TiSeTe (space group P3m1); PBE+D3(BJ); electronic density of states near the Fermi level (within about 0.2 eV): 0.417 states/eV per atom; average Fermi velocity: 3.855 10⁵ m/s; shear modulus (VRH average): 26.62 GPa; Young's modulus E in the Hill approximation: 65.03 GPa; elastic modulus C11: 95.95 GPa; elastic modulus C12: 24.48 GPa
Ti3Co3Ge2Si (space group P-6), ε_biax = +1% in the (0001) plane; DFT-PBE; electronic density of states near the Fermi level (within about 0.2 eV): 0.835 states/eV per atom
CoPd3Ni2Si3 (space group I-4m2); DFT (LDA); electronic density of states near the Fermi level (within about 0.2 eV): 0.658 states/eV per atom
CrFeCo2N4 (space group Cm), ε_biax = -1% in the (001) plane; DFT-r2SCAN; electronic density of states near the Fermi level (within about 0.2 eV): 0.690 states/eV per atom; strain energy per atom: 1.789 meV per atom; average in-plane stress (σxx + σyy)/2 (tensile > 0): -2.708 GPa
Ni3AgAl4 (space group Cmmm), ε_biax = -0.75% in the (001) plane; DFT-PBE; electronic density of states near the Fermi level (within about 0.2 eV): 0.329 states/eV per atom
Co2Pd (space group P-3m1), ε_biax = -2% in the (0001) plane; DFT-PBE; electronic density of states near the Fermi level (within about 0.2 eV): 0.780 states/eV per atom; average Fermi velocity: 4.097 10⁵ m/s; spin polarisation in the vicinity of the Fermi level: -55.15 %; largest local magnetic moment (spin contribution): 1.776 Bohr magnetons
TiTa4Ru5 (space group P4/mmm); vdW-DF2; electronic density of states near the Fermi level (within about 0.2 eV): 1.009 states/eV per atom
Nb2Ti3N5 (space group Immm); DFT-PBEsol; electronic density of states near the Fermi level (within about 0.2 eV): 0.433 states/eV per atom
In3PSb2 (space group I4/mmm); r2SCAN+D3(BJ); electronic density of states near the Fermi level (within about 0.2 eV): 0.551 states/eV per atom
bcc Ca; DFT-PBE; electronic density of states near the Fermi level (within about 0.2 eV): 1.562 states/eV per atom; average Fermi velocity: 3.144 10⁵ m/s; elastic modulus C11: 14.19 GPa; elastic modulus C12: 17.94 GPa; elastic modulus C44: 12.22 GPa
NbReS2Se2 (space group P-6m2), -2% uniaxial strain along [1-100]; SCAN; electronic density of states near the Fermi level (within about 0.2 eV): 0.633 states/eV per atom
TiN; LAK; electronic density of states near the Fermi level (within about 0.2 eV): 0.425 states/eV per atom; average Fermi velocity: 7.102 10⁵ m/s
ZrWN2 (space group R-3m); DFT-PBE; electronic density of states near the Fermi level (within about 0.2 eV): 0.473 states/eV per atom; average Fermi velocity: 6.072 10⁵ m/s
Mn2Ir3Cu3 (space group P-4m2), at 15 GPa; DFT-PBEsol; electronic density of states near the Fermi level (within about 0.2 eV): 0.692 states/eV per atom; spin polarisation in the vicinity of the Fermi level: 34.99 %; largest local magnetic moment (spin contribution): 2.944 Bohr magnetons
AuAg2Bi2 (space group Cmce), at 1 GPa; DFT-PBEsol; electronic density of states near the Fermi level (within about 0.2 eV): 0.412 states/eV per atom
CuVOSe (space group Pmm2); DFT-PBEsol; electronic density of states near the Fermi level (within about 0.2 eV): 0.559 states/eV per atom; average Fermi velocity: 2.877 10⁵ m/s; spin polarisation in the vicinity of the Fermi level: 61.38 %; largest local magnetic moment (spin contribution): 1.657 Bohr magnetons
AuGaSSe (space group Cm), +1% biaxial strain in the (001) plane; PBEsol+D3(BJ) (remark: doubtful); electronic density of states near the Fermi level (within about 0.2 eV): 0.153 states/eV per atom
V2O5 (space group I4/mmm), in the Ta2O5 lattice; DFT-PBE; electronic density of states near the Fermi level (within about 0.2 eV): 0.396 states/eV per atom
AuInO2 (space group P4mm); r2SCAN+D3(BJ); electronic density of states near the Fermi level (within about 0.2 eV): 0.474 states/eV per atom; average Fermi velocity: 5.157 10⁵ m/s
VAl2 (space group I4/mmm); DFT-PBEsol (remark: not the ground state); electronic density of states near the Fermi level (within about 0.2 eV): 0.960 states/eV per atom; average Fermi velocity: 2.719 10⁵ m/s; spin polarisation in the vicinity of the Fermi level: 24.05 %; largest local magnetic moment (spin contribution): 0.483 Bohr magnetons
HfSeN2S (space group I-4m2); DFT-PBEsol; electronic density of states near the Fermi level (within about 0.2 eV): 0.548 states/eV per atom
SrAg2ZrSn2 (space group R3m); AM05; electronic density of states near the Fermi level (within about 0.2 eV): 0.194 states/eV per atom
Ta3Se4 (space group C2/m); DFT-PBEsol; electronic density of states near the Fermi level (within about 0.2 eV): 0.486 states/eV per atom
Na2PtGeO4 (space group P-3m1); DFT-PBEsol; electronic density of states near the Fermi level (within about 0.2 eV): 0.508 states/eV per atom